Task: estimate the RPBE//r2SCAN+rVV10 result for the reaction Al(N2H4)* + N2H4(g) → Al(N2H4)2* at a top Al atom (originally bonded to 6 F) on α-AlF3(01-12) at its sixfold site (1.92 nm² cell) (remark: not checked against measurements; a state may be metastable).
Answer: reaction energy of the ligand's uptake 0.30 eV

Task: estimate the r2SCAN result for Mg diffusion by exchange with a vacancy in dinickel silicide (Ni$_{2}$Si) in Pnma (at a Ni lattice site with a paired Ni vacancy, cell axes ordered b < a < c, rich limits bounded by the pure elements or by spontaneously forming vacancies, no competing compounds included) (remark: this method missed its lab check; diffusion in real samples may be far faster).
Answer: activation energy of diffusion with equilibrium vacancies (Ni-rich) 2.44 eV and activation energy of diffusion with equilibrium vacancies (Si-rich) 1.65 eV